First-principles data

Rh3Ru (Pmmm, no. 47)
functional: GGA-PBEsol
E_form: 0.02 eV atom⁻¹

Mo3Ge2Sn (P3m1, no. 156)
functional: r²SCAN
E_form: 0.61 eV atom⁻¹

In2Ga4P3Sb3 (P3m1)
functional: PET-OMat-S (machine-learned potential)
E_form: -0.15 eV atom⁻¹

Au2TiSc (P4/mmm, no. 123)
functional: r2SCAN+rVV10
E_form: -0.62 eV atom⁻¹

Al5NiLa3 (P-62m, no. 189)
functional: HSE
E_form: -0.52 eV atom⁻¹

NbTl2IO6 (R3m, no. 160)
functional: BEEF-vdW
E_form: -1.34 eV atom⁻¹

Al2Cu3Ag2 (C2/m, no. 12)
functional: GGA-PBEsol
E_form: -0.13 eV atom⁻¹

Mg2CdSc6Hg3 (Cmmm)
functional: r2SCAN+SOC
remark: doubtful: it includes the strain energy of another functional's geometry
E_form: -0.39 eV atom⁻¹